formula  symmetry  case  functional  remark  result
the gas-phase dissociative ionization e⁻ + Si(iBu)Cl2 → Si(iBu)Cl + Cl⁺ + 2 e⁻  -  -  CCSD(T)//ωB97X-D3(BJ)  not checked against measurements  minimum energy thermochemically required for the reaction at 0 K 16.23 eV
gas-phase reaction WOI4 → WOI3 + I  -  -  r2SCAN-D4//PBE0-D3(BJ)  -  ΔH$_{diss}$(298 K) of the bond 129.7 kJ mol⁻¹
abstraction MoOF$_{4}$(g) + SiCl$_{3}$(g) → MoOF$_{3}$(g) + SiCl$_{3}$F(g)  -  -  transition-state theory with Eckart tunneling on PW6B95-D3(BJ)//ωB97X-D3(BJ)  not checked against measurements; part of the path wasn't followed, so the barrier may be higher; overstated, as the saddle lies below the reactants  log10 k$_{HPL}$ at 100 °C (k in cm³/molecule/s) -11.7; log10 k$_{HPL}$ at 200 °C (k in cm³/molecule/s) -12.4; log10 k$_{HPL}$ at 300 °C (k in cm³/molecule/s) -12.8; log10 k$_{HPL}$ at 400 °C (k in cm³/molecule/s) -13.1
β-ZrF4(100)  -  reaction Zr(C2H5)* + F* + C2H6(g) → Zr(C2H5)2* + HF(g) at a top Zr atom (originally bonded to 6 F), 1.54 nm² cell  HSE06-D3(BJ)//r2SCAN+rVV10  not checked against measurements  ΔE of ligand uptake 2.68 eV
the gas-phase reaction cyclo[CH2CH2CH2CH2CH2CH2CHCH] → cyclo[CH2CH2CH2CHCH2CH2CHCH] + H  -  -  a collision-limit estimate on ωB97M(2)//PBE0-D3(BJ) with Lindemann falloff  not checked against measurements  log₁₀ k$_{ub}$ (s⁻¹), upper bound at T = 300 °C and p(N$_{2}$) = 100 Pa -18.3
TiSi$_{2}$  Fddd  chlorine trapped by the titanium vacancy, Cl next to 4 Ti and 6 Si, one Si atom moved from its own site to a site of Ti  r2SCAN meta-GGA  -  shortest chlorine-titanium distance 2.44 Å; shortest chlorine-silicon distance 2.74 Å; distance from Cl to the nearest ideal Si lattice site (vacant) 0.09 Å
cyclo[C(C(CH$_{2}$)$_{2}$)CHCHC(CH$_{3}$)CHCH]_ad + O_ad → cyclo[C(C(CH$_{2}$)$_{2}$)CCHC(CH$_{3}$)CHCH]_ad + OH_ad on the (10-15) surface of Ru  -  -  optB88-vdW//rev-vdW-DF2  the same calculation in rev-vdW-DF2 missed its lab check  ΔE‡ from the separately adsorbed reactants 1.67 eV
gas-phase reaction TaCl4(NHiPr) → TaHCl4 + HN=CMe2  -  -  transition-state theory on ωB97M-V//PBE0-D3(BJ)  not checked against measurements; the saddle lies below the separated products  log10 of the first-order rate coefficient at the high-pressure limit, in s⁻¹, at 200 °C -4.0; log10 of the first-order rate coefficient at the high-pressure limit, in s⁻¹, at 300 °C -1.0; log10 of the first-order rate coefficient at the high-pressure limit, in s⁻¹, at 400 °C 1.1
CHCHCHCHCH on Ni-terminated delta-Ni$_{2}$Si(100) (axes b < a < c)  -  -  rev-vdW-DF2  -  d$_{min}$(C–Ni), adsorbate C to surface Ni 1.92 Å; max. C-C bond length (adsorbate) 1.48 Å
ordered In$_{0.125}$Al$_{0.875}$N  Cm  point defect Ni$_{i}$, an ordered alloy  r2SCAN meta-GGA  -  distance between Ni and its nearest neighbor N in the +2 charge state 2.01 Å; distance between Ni and its nearest neighbor N in the +1 charge state 1.84 Å; distance between Ni and its nearest neighbor N in the 0 charge state 1.95 Å
Sc–Fe pair (neutral atoms, isolated)  -  lowest electronic state found, spin-unrestricted  scalar-relativistic r2SCAN  spin-contaminated, so the true ground state's may differ  net number of unpaired electrons at 0.5 Å 1; net number of unpaired electrons at 1.6 Å 1; net number of unpaired electrons at 1.8 Å 1
Si$_{36}$O$_{75}$H$_{6}$ model of amorphous SiO$_{2}$ with a 1:6 OH-to-Si ratio  -  reaction Si-O + NH3 → Si-NH2 + H-O of one molecule with one Si-O bond, at one 1.64 Å bond picked for a low transition state, with the attacked Si bonded to 4 O, and the leaving O to 2 Si at an angle of 120° to the bond  rev-vdW-DF2 on r2SCAN+rVV10 geometries  not checked against measurements; the glass is a bond-switching model  insertion energy of the intact molecule from the gas phase to a site beside the bond in the empty glass -0.55 eV
InP  -  point defect Sb$_{In}$, neutral  r2SCAN meta-GGA  -  Sb-P bond length (4 nearest P atoms) 2.70 Å; radial force constant k$_{r}$ between Sb and each of its 4 nearest P neighbours 3.6 eV/Å²
InGaZnO$_{4}$ (amorphous, low density, 5.24 g/cm³)  -  O atom (bonded to 2 Ga and 1 Zn; 1.68 Å from the defect) at interstitial H (charge +1; as a hydroxyl; nearest metals Ga at 2.5 Å, Ga at 2.6 Å, Zn at 2.6 Å, In at 2.7 Å and Ga at 2.9 Å)  LAK on r2SCAN geometries  such values missed their lab check; a learned potential made the glass  ¹⁷O quadrupolar coupling constant C_Q 4.39 MHz
tetragonal (P42/nmc) HfO2 with Ca on 3.12% of the cation sites and compensating vacancies on 1.56% of the O sites  -  stress-free, one quasi-random Hf31CaO63 cell  r2SCAN+rVV10  not checked against measurements  K$_{VRH}$ 188 GPa; isotropic aggregate shear modulus, (G$_{V}$ + G$_{R}$)/2 58 GPa
V_O defect in amorphous In-Ga oxide, In/Ga = 1/2  -  180-atom sample no. 4  r2SCAN meta-GGA  a learned potential made the glass; not checked against measurements; corrected for the glass's own relaxation  long-range migration enthalpy E$_{m}$ from the ground-state site, q = +2 1.17 eV
CH3N(C)CH(O)CHN(C)CH3 adsorbed on Co(0001)  -  -  rev-vdW-DF2  this method missed its lab check  formation energy with CH$_{4}$(g), NH$_{3}$(g), H$_{2}$O(g) and H$_{2}$(g) as reference species 7.28 eV
PF3 adsorbed on Si-terminated PtSi(011) (axes b < a < c)  -  -  detailed balance with unit sticking on rev-vdW-DF2  this method missed its lab check on binding energies  log10 of the desorption rate constant in s⁻¹ at 200 °C 12.8; log10 of the desorption rate constant in s⁻¹ at 300 °C 13.4; log10 of the desorption rate constant in s⁻¹ at 400 °C 13.8
ferroelectric orthorhombic HfO$_{2}$  -  point defect C$_{O}$, charge +3, spin 1/2, on the O site with 4 Hf at a mean 2.18 Å, about C1 symmetry, nucleus: Hf with 7 O at 2.02 to 2.28 Å, 3.21 Å from the atom with the most spin  HSE06 hybrid DFT  the electron may be partly the host's own; the isotropic part lacks core polarization  ¹⁷⁷Hf Fermi contact hyperfine interaction 30.0 MHz; ¹⁷⁷Hf anisotropic hyperfine parameter b (A∥ = a + 2b) 1.89 MHz
isolated neutral Zn–Zn atom pair  -  lowest electronic state found, head-on collision, by centre-of-mass energy  scalar-relativistic r2SCAN  not checked against measurements  internuclear separation at closest approach for E = 1 eV 2.070 Å; internuclear separation at closest approach for E = 3 eV 1.814 Å; internuclear separation at closest approach for E = 10 eV 1.522 Å; internuclear separation at closest approach for E = 30 eV 1.260 Å; internuclear separation at closest approach for E = 100 eV 1.003 Å; internuclear separation at closest approach for E = 300 eV 0.780 Å
interstitial H near the interface of pseudomorphic Al0.25Ga0.75As on GaAs(001)  -  5.6 Å into the Al0.25Ga0.75As from interface 1, bonded to 1 As + 1 Ga at charge +1, bonded to 1 Al at charge -1  HSE06 hybrid DFT  one site in one model; this method missed its lab check  isotropic 75As hyperfine parameter at the most spin-polarized atom in charge state 0 306.5 MHz
amorphous SiOCN network in which 11% of the atoms are hydrogen (simulation cell Si$_{40}$O$_{40}$N$_{18}$C$_{10}$H$_{14}$)  -  reaction Si-C + HF → Si-F + H-C of one molecule with one Si-C bond, at one 1.84 Å bond picked as typical, with the attacked Si bonded to 1 O and 3 C, and the leaving C to 2 H and 2 Si at angles of 105°, 109° and 114° to the bond  rev-vdW-DF2 on r2SCAN+rVV10 geometries  barely checked against measurements; the glass is a bond-switching model; probably about 0.2 eV too low, to judge by coupled cluster on molecules  E$_{TS}$ (vs. free gas + empty glass) 1.51 eV; energy barrier relative to the most stable pre-reaction complex at the bond 0.89 eV
gas-phase reaction HfCl$_{4}$ + HCOOH → Hf(HCOO)Cl$_{3}$ + HCl  -  -  transition-state theory with Eckart tunneling on PBE0-D3(BJ)//ωB97X-D3(BJ)  the same calculation in ωB97M-V missed its lab check on rates  log10 k$_{HPL}$ at 100 °C (k in cm³/molecule/s) -15.7; log10 k$_{HPL}$ at 200 °C (k in cm³/molecule/s) -15.3; log10 k$_{HPL}$ at 300 °C (k in cm³/molecule/s) -14.9; log10 k$_{HPL}$ at 400 °C (k in cm³/molecule/s) -14.7
NbAl3  I4/mmm  interstitial F, under 1 bar of F2, if no compound forms  r2SCAN meta-GGA  not checked against measurements; beyond the dilute limit, so only a formal value  common logarithm of the equilibrium F-to-host atom ratio in solid solution at 100 °C 5.1; common logarithm of the equilibrium F-to-host atom ratio in solid solution at 400 °C 1.0; common logarithm of the equilibrium F-to-host atom ratio in solid solution at 800 °C -0.8